DFT results

DFT-HSE06 run on Sc3MoN4 [P2/c] finished: computed lowest direct bandgap = 1.45 eV, crystallographic density D_x = 5.49 g/cm³, ΔE vs. competing phases = -11 meV atom⁻¹